First-principles data

Q: What does PBEsol give for Ba2GeO4(001) surface (space group I4/mmm) (t_film = 6.5 Å)?
A: The γ_surf is 0.4 J/m2.

Task: estimate the r2SCAN result for IrPtGe2 (space group P21/m).
Answer: a-axis lattice constant 5.540 Å, lattice parameter b 3.690 Å, length of lattice vector c 6.248 Å, ρ 13.85 g/cm^3, average nearest-neighbour interatomic distance 2.470 Å and β (conventional cell) 90.48 degrees

Q: What does r2SCAN+rVV10 give for indium-site germanium (site 2 of 7) in AsIn7P6 (space group R3m) (1 of 21 replaced) (remark: doubtful: it includes the strain energy of another functional's geometry)?
A: The ΔE_sub is 1.5 eV.

Q: What does rev-vdW-DF2 give for a (11-20) film of Sr2AsI (about 9 Å thick (on the ordered crystal's own axes), with Sb for the outermost As)?
A: The ionisation energy is 3.8 eV.